Within hybrid DFT (HSE06), the Si_Al–S_N pair in wurtzite AlN (P63mc) (charge +1, spin 1/2, about Cs symmetry, nucleus: N with 1 Si at 1.77 Å and 3 Al at 1.91 to 1.94 Å, 1.77 Å from the atom with the most spin, mean of 2 alike) is found to have a nitrogen-14 hyperfine interaction tensor eigenvalue closest to zero of 32.7 MHz, an intermediate-magnitude principal value of the ¹⁴N hyperfine tensor of 33.0 MHz, a ¹⁴N hyperfine A-tensor eigenvalue with the largest absolute value of 42.6 MHz and a core contribution to A_iso(¹⁴N) of -2.42 MHz.